First-principles data

Q: What does revM06 give for C₃₄H₃₀N₄S₂ (P1̄, triclinic)?
A: The theoretical smallest direct gap is 2.889 eV.

Q: What does DFT (r2SCAN) give for BiSbO2Se (Cmmm) (-2.25% biaxial strain in the (001) plane, other dimensions held)?
A: The energy relative to the unstrained cell is 13.30 meV/atom and the mean in-plane stress, positive in tension is -5.373 GPa.

Task: estimate the DFT (r2SCAN) result for zinc blende magnesium selenide (F4̄3m, cubic) (+1.12% shear strain between [001] and [110]).
Answer: electron effective mass 0.21 electron masses

Task: estimate the r2SCAN+rVV10 result for NiCu₃Al₃ (R3m, rhombohedral).
Answer: density of states within about 0.2 eV of the Fermi level 0.316 states/eV per atom